We ran PBEsol + Boltzmann transport with a constant mean free path on Ba3Ir4Ge16 [I4/mmm] (r2SCAN structure) (remark: the same calculation in r2SCAN missed its lab check) and found that its 1/(e·abs(mean RH)) at 295 K is 7.56 ×10²² cm⁻³ and its Hall mobility per nm of mean free path at 295 K is 0.346 cm2/V·s.
We ran PBEsol + Boltzmann transport with a constant mean free path on Nb2C [Pnma] (r2SCAN structure, axes b < c < a) (remark: the same calculation in r2SCAN missed its lab check) and found that its 1/(e·abs(mean RH)) at 295 K is 0.428 ×10²² cm⁻³ and its Hall mobility per nm of mean free path at 295 K is 3.85 cm2/V·s.